According to DFT (r2SCAN), Y3NbO7 in C222_1, No. 20 has a hole mass (along a) of 1.2 m_e, a hole mass (along b) of 3.0 m_e and a hole mass (along c) of 3.3 m_e. At the DFT (r2SCAN) level, Sc2MgRh in Immm, No. 71 shows a wavelength (dip in reflectance) of 440 nm and a reflectance (dip in reflectance) of 44 %. At the DFT (r2SCAN) level, CaSc3Al8 in P3m1, No. 156 shows a states at the Fermi level per eV per atom of its element (Ca 3d) of 0.54, a states at the Fermi level per eV per atom of its element (Sc 3d) of 1.24 and a states at the Fermi level per eV per atom of its element (Al 3p) of 0.31. According to DFT (r2SCAN), Au4SnSb in C2/m has a resistivity times mean free path along worst axis of 11.3 ×10⁻¹⁶ Ω m². According to DFT (r2SCAN), LaMg6Si2 in P4/mmm, No. 123 (remark: metallic, and in good metals electrons carry most of the heat) has a bulk over shear modulus of 1.42, a longitudinal sound speed of 6.05 km/s, a transverse sound speed of 3.65 km/s, a mean sound speed of 4.03 km/s, a Debye temperature of 428 K and a minimum lattice thermal conductivity of 0.95 W/(m K). At the DFT (r2SCAN) level, beta-MoGe2 shows a mean Bader basin volume (Mo) of 15.1 Å³ and a mean Bader basin volume (Ge) of 15.0 Å³. At the DFT (r2SCAN) level, MgGaGe in R-3m, No. 166 shows a states at the Fermi level of 0.24 per eV per atom. According to DFT (r2SCAN), La3ZnGa3Ge2 in P-62m, No. 189 (remark: metallic, and in good metals electrons carry most of the heat) has a bulk over shear modulus of 2.74, a longitudinal sound speed of 3.90 km/s, a transverse sound speed of 1.93 km/s, a mean sound speed of 2.17 km/s, a Debye temperature of 227 K and a minimum lattice thermal conductivity of 0.53 W/(m K). According to r2SCAN+rVV10, MgInGaSe4 in I-4 has a field gradient Vzz (Se) of -20.4 ×10²¹ V/m² and a field gradient's asymmetry (Se) of 0.71. At the r2SCAN+rVV10 level, C8H2Cu2O6 in R-3 shows a magnetic moment of 0.00 μB per atom. According to r2SCAN+rVV10, K3CrNp3S8 in R-3m, No. 166 has a magnetic moment of 0.93 μB per atom. At the r2SCAN+rVV10 shifted to the HSE06 gap level, TlSnBrF2 in P2_1/m, No. 11 shows a refractive index at long wavelengths of 2.08, an electronic permittivity of 4.32, a refractive index at 589 nm of 2.17, a birefringence at long wavelengths of 0.121, a birefringence at 589 nm of 0.149 and a Abbe number of 15.